- HfTi3C2As2 (P3m1, no. 156), (11-20) face, 4.8-Å-thick slab: HSE06 (remark: doubtful: it includes the strain energy of another functional's geometry) surface formation energy 2.2 J m⁻²
- Si2S3Se (Cm): LDA calculated maximum bandgap in the neighbourhood of the Fermi energy 2.459 eV, calculated E_LUMO − E_HOMO 2.459 eV
- Hf2Sn3S9Se (Cm, no. 8), ultrathin sheet, 2-layer: HSE06+D3(BJ) calculated band gap 1.8 eV
- MoO3-II (P21/m), Cd substituting for Mo, 1 in 8: rVV10 total magnetization of the cell 4 μ_B, highest spin moment of any atom 1.430 μ_B
- CuMoO4-III, H substitutional on O (next to 1 Cu and 2 Mo), 6.25% H doping: GGA-PBEsol (remark: not the ground state; doubtful: the moment doesn't fit the electron count, so bands are partly filled on this k-mesh) density of electronic states g(E) within roughly 0.4 eV on either side of the Fermi level 0.287 states/eV per atom, spin polarization P close to the Fermi level -34.06 %, total magnetization of the cell 2.764 μ_B, highest spin moment of any atom 0.495 μ_B
- Ti2PS2 (R-3m, no. 166), ultrathin sheet, 1-layer slab: r²SCAN density of electronic states g(E) within roughly 0.2 eV on either side of the Fermi level 0.465 states/eV per atom
- InGaTeS5 (P1): TPSSh calculated band gap 2.7 eV
- Ba2SrAu3In9 (Fmm2, no. 42): PET-OMAD-S (machine-learned potential) aggregate shear-wave velocity VS 1.589 km s⁻¹, elastic Debye temperature θD 177.4 K
- Pb2SSe (I41/amd, no. 141), (1 1 0) face, 8.5-Å-thick slab: r²SCAN conduction band minimum below the vacuum level 3.3 eV
- Fe6ZrGe4 (R-3m, no. 166), (0001) face, 19.7-Å-thick slab: GGA-PBEsol (remark: not the ground state) calculated band gap 0.0 eV
- Mg2TiIr5B2 (P4/mbm, no. 127): r²SCAN a 9.461 angstrom, lattice parameter c 2.945 angstrom
- CuSO4 (P-42c, no. 112), (1 0 1) face, 7.9-Å-thick slab: r²SCAN conduction band minimum below the vacuum level 6.8 eV